DFT results

With GW (G0W0@r2SCAN), we obtain for Cs5Li3Al6TiF30 in Cm, #8 a calculated Eg of 9.93 eV.
Calculations on Mg2P3I in R-3m, #166 with DFT-r2SCAN yield a net magnetization of 0.00 Bohr magnetons per atom.
With DFT-r2SCAN, we obtain for Heusler TiMnCo2 in Fm-3m a mass density of 7.33 g/cm3, a decomposition energy (negative if stable) of -27 meV/atom, a cohesive energy of the solid of 4.72 eV/atom and an electronic density of states at the Fermi level N(EF) of 0.36 per eV per atom.
With r2SCAN+U, we obtain for Rb7Mn2I11 in C2/c (remark: the magnetic order is undecided) a net magnetization of 0.00 Bohr magnetons per atom.
Calculations on aluminium orthophosphate in Cc, #9 with DD-RSH-CAM yield a calculated lowest direct band-to-band transition energy minus band gap in DD-RSH-CAM of 0.34 eV.
Calculations on the lithium aluminum sulfide Li3AlS2 in P3m1, #156 with DFT-r2SCAN yield a volume of 18.4 Å³/atom.
With DFT-r2SCAN, we obtain for the niobium copper boride Nb2Cu2B in P-1, #2 a mass density of 8.38 g/cm3, a cohesive energy of the solid of 5.67 eV/atom and an electronic density of states at the Fermi level N(EF) of 0.415 per eV per atom.
With DFT-r2SCAN, we obtain for the hafnium cobalt arsenide Hf2Co3As in P63/mmc, #194 an incompressibility of 205 GPa.